Computed values

compound, space group, system, functional, remark, work function φ [eV]
monoclinic Pb₄SSeTe₂ (010), No. 12, 6.6 Å film, r2SCAN meta-GGA, -, 4.41
MgPb, Pmma, "(100) surface, 13.3 Å film", r²SCAN+rVV10, -, 3.83
tetragonal CuSr₂O₂I₂, No. 139, "2D sheet, 2 layers", DFT-LDA, -, 6.32
RuRhAl2, -, "(110) film, about 10 Å thick, with Ge for the outermost Al", r2SCAN meta-GGA, -, 4.81
trigonal Co-Cu compound CoCu₂ (0001), No. 164, 12.7 Å film, GGA-PBE, -, 4.85
GeCr₂SiSe₆, -, "neutral antisite Ge on the Cr sublattice in a sheet, 30-atom cell", DFT-LDA, doubtful, 5.18
Au5Ag, -, "(100) film, about 14 Å thick ({111} on the underlying cubic axes), with Pd for the outermost Au", GGA-PBE, -, 5.18
monoclinic WNbS₂Se₂, No. 8, "2D sheet, 1 layer", PBE+D3(BJ), doubtful, 5.35
cubic molybdenum nickel silicide MoNiSi (110), No. 216, 7.9 Å film, GGA-PBE, -, 4.69
NbS2, P63/mmc, "sheet, 4 layers", DFT-LDA, -, 6.36
tetragonal Co-Ag-Al compound CoAgAl (100), No. 107, 5.8 Å film, GGA-PBE, -, 4.18
Li2MgPb, P63/mmc, "(0001) surface, 8.6 Å film", r²SCAN+D3(BJ), "doubtful: the k-mesh, or the interpolation on it, may be too coarse", 2.98